Simulation summary

near-interface Sn_Ga plus H in an a-Al2O3/a-InGa3Zn2O8 stack, in the amorphous InGa3Zn2O8, 6.3 Å away from interface 1 by HSE06 (remark: one site in one model; this method missed its lab check) => A_iso(119Sn) of the atom with the highest spin population, q = +1 -10514.0 MHz
near-interface Sn_Ga plus H in an a-HfO2/a-InGa3Zn2O8 stack, in the amorphous InGa3Zn2O8, 1.4 Å away from interface 1 by HSE06 (remark: one site in one model; the passivant doesn't stay bonded at the defect; this method missed its lab check) => A_iso(119Sn) of the atom with the highest spin population, q = +1 -14548.3 MHz